{"compound": "In7GaSe6S2", "space_group": "P1", "system": "neutral In vacancy (site 4 of 7), 32-atom cell, from the pure elements", "method": "r2SCAN+D3(BJ)", "energy of formation [eV]": 2.7}
{"compound": "Sn4Ge2STe5", "space_group": "P3m1", "system": "neutral Ge-on-Te antisite (site 1 of 5), 36-atom cell, from the pure elements", "method": "r2SCAN+SOC", "remark": "doubtful: it includes the strain energy of another functional's geometry", "energy of formation [eV]": 1.1}
{"compound": "Pd5HgSe", "space_group": "P4/mmm, no. 123", "system": "neutral point defect V_Hg, 28-atom cell, from the pure elements", "method": "DFT (r2SCAN)", "energy of formation [eV]": 2.2}
{"compound": "Sr2Rh3Pt", "space_group": "R-3m", "system": "neutral Sr vacancy, 24-atom cell, from the pure elements", "method": "DFT (PBEsol)", "energy of formation [eV]": 3.3}
{"compound": "KMgH9C2O10", "space_group": "P-1", "system": "neutral H vacancy (site 1 of 5), 46-atom cell, from the pure elements", "method": "DFT (PBEsol)", "energy of formation [eV]": 2.8}
{"compound": "Sc2VRh5B2", "space_group": "P4/mbm, no. 127", "system": "neutral point defect v_Rh (4-fold site), 40-atom cell, from the pure elements", "method": "DFT (PBEsol)", "energy of formation [eV]": 2.6}
{"compound": "ordered Mg0.75Zn0.25O", "space_group": "Imm2, no. 44", "system": "neutral point defect V_O (site 1 of 3), 32-atom cell, from the pure elements", "method": "DFT (PBEsol)", "energy of formation [eV]": 5.0}
{"compound": "In3PAs2", "space_group": "P3m1, no. 156", "system": "neutral point defect V_In (site 3 of 6), 48-atom cell, from the pure elements", "method": "hybrid DFT (HSE06)", "remark": "doubtful: it includes the strain energy of another functional's geometry", "energy of formation [eV]": 4.4}
{"compound": "YScRhPt", "space_group": "P4mm, no. 99", "system": "neutral point defect Sc_Y, 32-atom cell, from the pure elements", "method": "DFT (PBEsol)", "energy of formation [eV]": -0.1}
{"compound": "Mg2CdHg4Te7", "space_group": "Cm, no. 8", "system": "neutral point defect V_Hg (site 1 of 4), 42-atom cell, from the pure elements", "method": "DFT (PBEsol)", "energy of formation [eV]": 1.7}
{"compound": "LaThPt4Si4", "space_group": "C2/m, no. 12", "system": "neutral point defect V_Si (site 2 of 2), 30-atom cell, from the pure elements", "method": "DFT (r2SCAN)", "energy of formation [eV]": 2.1}
{"compound": "Sc3ZrO", "space_group": "Pm-3m", "system": "neutral Sc-on-Zr antisite, 35-atom cell, from the pure elements", "method": "MACE-MPA-0 (machine-learned potential)", "energy of formation [eV]": 0.1}
{"compound": "HfRu2FeC", "space_group": "P4/mmm, no. 123", "system": "neutral point defect V_Fe, 30-atom cell, from the pure elements", "method": "SevenNet-l3i5 (machine-learned potential)", "energy of formation [eV]": 1.0}
{"compound": "Zr3Ta2Ti3Si8", "space_group": "Pm", "system": "neutral Ti vacancy (site 3 of 3), 32-atom cell, from the pure elements", "method": "MACE-MPA-0 (machine-learned potential)", "energy of formation [eV]": 3.0}
{"compound": "Ca5InSi2", "space_group": "Fmmm", "system": "neutral N interstitial, 32-atom cell, from the pure elements", "method": "DFT (r2SCAN)", "energy of formation [eV]": -1.3}
{"compound": "LiZrCoGe", "space_group": "F-43m, no. 216", "system": "neutral point defect V_Co, 32-atom cell, from the pure elements", "method": "DFT (r2SCAN)", "energy of formation [eV]": 2.1}
{"compound": "ordered W0.75Mo0.25O2", "space_group": "Cm, no. 8", "system": "neutral point defect V_O (site 4 of 8), 36-atom cell, from the pure elements", "method": "AM05", "remark": "doubtful: it includes the strain energy of another functional's geometry", "energy of formation [eV]": 5.2}
{"compound": "Ba5Ga5Si", "space_group": "P-6m2, no. 187", "system": "neutral point defect V_Ga (4-fold site), 33-atom cell, from the pure elements", "method": "PET-MAD-S 1.6 (machine-learned potential)", "energy of formation [eV]": 1.4}
{"compound": "Ti6PtNiSi8", "space_group": "Pm, no. 6", "system": "neutral point defect Pt_Si (site 4 of 8), 32-atom cell, from the pure elements", "method": "OFR2", "remark": "doubtful: it includes the strain energy of another functional's geometry", "energy of formation [eV]": -0.7}
{"compound": "K2Pd3Se4", "space_group": "Fddd, no. 70", "system": "neutral point defect He_i, 36-atom cell, from the pure elements", "method": "hybrid DFT (HSE06)", "remark": "doubtful: it includes the strain energy of another functional's geometry", "energy of formation [eV]": 0.4}
{"compound": "FeNi6Ge", "space_group": "P4/mmm, no. 123", "system": "neutral point defect V_Ni (next to 4 Fe and 8 Ni), 32-atom cell, from the pure elements", "method": "DFT (r2SCAN)", "energy of formation [eV]": 2.0}
{"compound": "Ba3Au2Zn2As4", "space_group": "P-3m1, no. 164", "system": "neutral point defect V_Ba (next to 6 As and 6 Au), 33-atom cell, from the pure elements", "method": "DFT (PBEsol)", "remark": "doubtful", "energy of formation [eV]": 3.9}
{"compound": "La2Fe2GeSi", "space_group": "P4mm, no. 99", "system": "neutral point defect V_Ge, 24-atom cell, from the pure elements", "method": "DFT (r2SCAN)", "energy of formation [eV]": 3.9}
{"compound": "Ca2PtAuN", "space_group": "P4/mmm, no. 123", "system": "neutral point defect Pt_Au, 30-atom cell, from the pure elements", "method": "DFT (r2SCAN)", "energy of formation [eV]": 0.0}